Crystal  Space group  Case  Theory  Energy cost of replacing a hole with a proton [eV]
BaNb2O6  Pbam  -  derived from the study of a defect (r²SCAN, against HSE06's band edges), and from the study of self-trapping (r²SCAN, with the carrier's self-interaction removed)  -1.65
SrTi3O7  P2_1/m, #11  -  derived from the study of a defect (r²SCAN, against HSE06's band edges), and from the study of self-trapping (r²SCAN, with the carrier's self-interaction removed)  -1.68
BaTm2O4  Cmcm, #63  -  derived from the study of a defect (r²SCAN, against HSE06's band edges), and from the study of self-trapping (r²SCAN, with the carrier's self-interaction removed)  -1.66
SrSi3O7  P2_1, #4  -  derived from the study of a defect (r²SCAN, against HSE06's band edges), and from the study of self-trapping (r²SCAN, with the carrier's self-interaction removed)  -1.41
Na2WO4  Fd-3m  -  derived from the study of a defect (r²SCAN, against HSE06's band edges), and from the study of self-trapping (r²SCAN, with the carrier's self-interaction removed)  -1.27
α-quartz SiO2  P3_121, #152  -  derived from the study of a defect (r²SCAN, against HSE06's band edges), and from the study of self-trapping (r²SCAN, with the carrier's self-interaction removed)  -1.33
Sc3O4F  Pnma, #62  H_i defect  derived from the study of a defect (r²SCAN, against HSE06's band edges), and from the study of self-trapping (r²SCAN, with the carrier's self-interaction removed)  -1.76
CaNb2O6  Pbcn  -  derived from the study of a defect (r²SCAN, against HSE06's band edges), and from the study of self-trapping (r²SCAN, with the carrier's self-interaction removed)  -1.90
PrErO3  Pnma, #62  -  derived from the study of a defect (r²SCAN, against HSE06's band edges), and from the study of self-trapping (r²SCAN, with the carrier's self-interaction removed)  -1.34
scheelite-type CaWO4  -  -  derived from the study of a defect (r²SCAN, against HSE06's band edges), and from the study of self-trapping (r²SCAN, with the carrier's self-interaction removed)  -1.39
scheelite HfGeO4  -  -  derived from the study of a defect (r²SCAN, against HSE06's band edges), and from the study of self-trapping (r²SCAN, with the carrier's self-interaction removed)  -1.14
Ca3Al3TaSi2O14  P321, #150  H_i defect  derived from the study of a defect (r²SCAN, against HSE06's band edges), and from the study of self-trapping (r²SCAN, with the carrier's self-interaction removed)  -1.26
orthorhombic CaSnO3  -  -  derived from the study of a defect (r²SCAN, against HSE06's band edges), and from the study of self-trapping (r²SCAN, with the carrier's self-interaction removed)  -1.37
La3ScO6  R-3, #148  -  derived from the study of a defect (r²SCAN, against HSE06's band edges), and from the study of self-trapping (r²SCAN, with the carrier's self-interaction removed)  -1.42
Zn2TiO4  I-42d, #122  -  derived from the study of a defect (r²SCAN, against HSE06's band edges), and from the study of self-trapping (r²SCAN, with the carrier's self-interaction removed)  -1.82
orthorhombic CaTiO3  Pnma, #62  -  derived from the study of a defect (r²SCAN, against HSE06's band edges), and from the study of self-trapping (r²SCAN, with the carrier's self-interaction removed)  -1.27